Computed values

AlIn2Ir2NiZr3 in Amm2 by DFT-r2SCAN => unscreened intraband plasma energy 2.69 eV, smallest principal Drude plasma energy ħω_p 1.24 eV, energy of the lowest-lying plasmon 15.15 eV, α_s (opaque sample) 45 %, light transmittance τ_v of a 10 nm layer 19 %, spectral extent of optical hyperbolicity 0.23 eV
InPt2Mg3Ca2 in Cm by DFT-r2SCAN => unscreened intraband plasma energy 4.24 eV, smallest principal Drude plasma energy ħω_p 2.98 eV, energy of the lowest-lying plasmon 10.02 eV, negative of the ratio of the real to the imaginary part of the permittivity at 633 nm 0.89, α_s (opaque sample) 34 %, light transmittance τ_v of a 10 nm layer 40 %
CuPdSrAs2 in P4/nmm by DFT-r2SCAN => unscreened intraband plasma energy 4.13 eV, smallest principal Drude plasma energy ħω_p 3.46 eV, energy of the lowest-lying plasmon 14.61 eV, negative of the ratio of the real to the imaginary part of the permittivity at 633 nm 0.62, α_s (opaque sample) 39 %, light transmittance τ_v of a 10 nm layer 55 %
AgNiCaGe in P4/nmm by DFT-r2SCAN => unscreened intraband plasma energy 4.85 eV, smallest principal Drude plasma energy ħω_p 3.66 eV, energy of the lowest-lying plasmon 12.13 eV, negative of the ratio of the real to the imaginary part of the permittivity at 633 nm 0.61, α_s (opaque sample) 37 %, light transmittance τ_v of a 10 nm layer 42 %
InAu3Mg2 in P4/mmm by DFT-r2SCAN => unscreened intraband plasma energy 7.48 eV, smallest principal Drude plasma energy ħω_p 6.95 eV, negative of the ratio of the real to the imaginary part of the permittivity at 633 nm 1.9, α_s (opaque sample) 16 %, light transmittance τ_v of a 10 nm layer 21 %, spectral extent of optical hyperbolicity 0.00 eV
CoVSb in F-43m by DFT-r2SCAN => unscreened intraband plasma energy 1.87 eV, α_s (opaque sample) 53 %, light transmittance τ_v of a 10 nm layer 22 %, mean ε2 over 800–2500 nm (interband only, no Drude term) 13
Mg3Bi in I4/mmm by DFT-r2SCAN => unscreened intraband plasma energy 7.08 eV, smallest principal Drude plasma energy ħω_p 6.57 eV, energy of the lowest-lying plasmon 12.21 eV, negative of the ratio of the real to the imaginary part of the permittivity at 633 nm 0.52, α_s (opaque sample) 27 %, light transmittance τ_v of a 10 nm layer 18 %
Bi3Pd2Ca3 in Cmcm by r2SCAN+rVV10 => unscreened intraband plasma energy 2.64 eV, smallest principal Drude plasma energy ħω_p 2.17 eV, energy of the lowest-lying plasmon 12.54 eV, α_s (opaque sample) 54 %, light transmittance τ_v of a 10 nm layer 31 %, spectral extent of optical hyperbolicity 0.00 eV
Ru6Zr2B in Fm-3m by DFT-r2SCAN => unscreened intraband plasma energy 5.02 eV, energy of the lowest-lying plasmon 12.03 eV, α_s (opaque sample) 38 %, light transmittance τ_v of a 10 nm layer 19 %, mean ε2 over 800–2500 nm (interband only, no Drude term) 54
Ta3VFe2 in P4/mmm by DFT-r2SCAN => unscreened intraband plasma energy 3.27 eV, smallest principal Drude plasma energy ħω_p 2.05 eV, energy of the lowest-lying plasmon 21.28 eV, α_s (opaque sample) 40 %, light transmittance τ_v of a 10 nm layer 16 %, spectral extent of optical hyperbolicity 0.00 eV
IrRh2Mg in Imm2 by DFT-r2SCAN => unscreened intraband plasma energy 5.68 eV, smallest principal Drude plasma energy ħω_p 3.79 eV, negative of the ratio of the real to the imaginary part of the permittivity at 633 nm 0.29, α_s (opaque sample) 29 %, light transmittance τ_v of a 10 nm layer 13 %, spectral extent of optical hyperbolicity 0.00 eV
BaGa4Al3 in P4/mmm by DFT-r2SCAN => unscreened intraband plasma energy 5.66 eV, smallest principal Drude plasma energy ħω_p 2.52 eV, energy of the lowest-lying plasmon 12.51 eV, negative of the ratio of the real to the imaginary part of the permittivity at 633 nm 0.15, α_s (opaque sample) 31 %, light transmittance τ_v of a 10 nm layer 16 %
Ga5Mg2 in I4/mmm by DFT-r2SCAN => unscreened intraband plasma energy 4.91 eV, smallest principal Drude plasma energy ħω_p 3.71 eV, energy of the lowest-lying plasmon 13.73 eV, α_s (opaque sample) 32 %, light transmittance τ_v of a 10 nm layer 7 %, spectral extent of optical hyperbolicity 0.00 eV
AgMg2Y2 in I4/mmm by DFT-r2SCAN => unscreened intraband plasma energy 3.90 eV, smallest principal Drude plasma energy ħω_p 3.15 eV, energy of the lowest-lying plasmon 11.46 eV, negative of the ratio of the real to the imaginary part of the permittivity at 633 nm 0.47, α_s (opaque sample) 37 %, light transmittance τ_v of a 10 nm layer 30 %
IrScGe in Pnma by DFT-r2SCAN => unscreened intraband plasma energy 1.81 eV, smallest principal Drude plasma energy ħω_p 1.45 eV, energy of the lowest-lying plasmon 19.67 eV, α_s (opaque sample) 52 %, light transmittance τ_v of a 10 nm layer 25 %, spectral extent of optical hyperbolicity 0.00 eV
B33 PtZr by DFT-r2SCAN => unscreened intraband plasma energy 3.99 eV, smallest principal Drude plasma energy ħω_p 3.38 eV, energy of the lowest-lying plasmon 13.75 eV, negative of the ratio of the real to the imaginary part of the permittivity at 633 nm 0.09, α_s (opaque sample) 43 %, light transmittance τ_v of a 10 nm layer 28 %
WCr3 in P4/mmm by DFT-r2SCAN => unscreened intraband plasma energy 3.89 eV, smallest principal Drude plasma energy ħω_p 3.79 eV, energy of the lowest-lying plasmon 17.21 eV, α_s (opaque sample) 44 %, light transmittance τ_v of a 10 nm layer 12 %, spectral extent of optical hyperbolicity 0.00 eV
YZn11Ga in C2/m by DFT-r2SCAN => unscreened intraband plasma energy 5.82 eV, smallest principal Drude plasma energy ħω_p 5.19 eV, energy of the lowest-lying plasmon 12.84 eV, negative of the ratio of the real to the imaginary part of the permittivity at 633 nm 0.09, α_s (opaque sample) 31 %, light transmittance τ_v of a 10 nm layer 8 %
Ba2SrAl2Ge2 in Immm by DFT-r2SCAN => unscreened intraband plasma energy 2.10 eV, smallest principal Drude plasma energy ħω_p 0.65 eV, energy of the lowest-lying plasmon 10.64 eV, α_s (opaque sample) 58 %, light transmittance τ_v of a 10 nm layer 30 %, spectral extent of optical hyperbolicity 0.25 eV
Ca2Ni2Sn in Immm by DFT-r2SCAN => unscreened intraband plasma energy 3.91 eV, smallest principal Drude plasma energy ħω_p 1.96 eV, energy of the lowest-lying plasmon 5.98 eV, negative of the ratio of the real to the imaginary part of the permittivity at 633 nm 0.34, α_s (opaque sample) 42 %, light transmittance τ_v of a 10 nm layer 37 %
Al2Au8Cu3 in C2/m by DFT-r2SCAN => unscreened intraband plasma energy 4.74 eV, smallest principal Drude plasma energy ħω_p 4.36 eV, negative of the ratio of the real to the imaginary part of the permittivity at 633 nm 0.74, α_s (opaque sample) 30 %, light transmittance τ_v of a 10 nm layer 29 %, spectral extent of optical hyperbolicity 0.00 eV
CdAuCe in P-62m by DFT-r2SCAN => unscreened intraband plasma energy 3.42 eV, smallest principal Drude plasma energy ħω_p 3.08 eV, negative of the ratio of the real to the imaginary part of the permittivity at 633 nm 0.34, α_s (opaque sample) 41 %, light transmittance τ_v of a 10 nm layer 31 %, mean ε2 over 800–2500 nm (interband only, no Drude term) 33
PdIrLi2N in P4/mmm by DFT-r2SCAN => unscreened intraband plasma energy 6.34 eV, smallest principal Drude plasma energy ħω_p 5.19 eV, energy of the lowest-lying plasmon 10.52 eV, onset of interband transitions 0.48 eV, α_s (opaque sample) 37 %, light transmittance τ_v of a 10 nm layer 19 %
Fe4Mn2GeSi in P-4m2 by DFT-r2SCAN => unscreened intraband plasma energy 4.98 eV, smallest principal Drude plasma energy ħω_p 4.70 eV, energy of the lowest-lying plasmon 19.35 eV, negative of the ratio of the real to the imaginary part of the permittivity at 633 nm 0.01, α_s (opaque sample) 42 %, light transmittance τ_v of a 10 nm layer 25 %